Calculated properties

1. InGaZnO4 in the amorphous phase, O vacancy (charge +1; the missing O was bonded to 1 In, 1 Ga and 2 Zn; nearest metals Ga at 1.9 Å, Zn at 2.2 Å, Zn at 2.3 Å, In at 2.4 Å and Zn at 3.3 Å): HSE06 hybrid DFT (remark: not checked against measurements; a learned potential made the glass; it may ionize in a larger cell) E(q) − [E(q+1) + E(q−1)]/2 (positive means charge state q is never stable) 0.90 eV